Crystal; System; Functional; Mo 3d5/2 binding energy (referenced to the Fermi level, calibrated to one measured line) [eV]; Mo 3d5/2 CLS relative to the substrate component [eV]; Initial-state contribution to the substrate-referenced molybdenum 3d5/2 binding-energy shift [eV]; Final-state term of ΔEB(Mo 3d5/2) relative to the substrate peak [eV]
Mo(110) (clean surface); "surface Mo atom (bonded to H and 10 Mo, and to C of the adsorbate; level with the adsorbate-free surface's top heavy atom) beside intact adsorbed MeCHO, coverage 0.89 × 10¹⁴ cm⁻²"; r2SCAN ΔSCF on r2SCAN+rVV10 geometries; 227.74; -0.16; -0.03; -0.13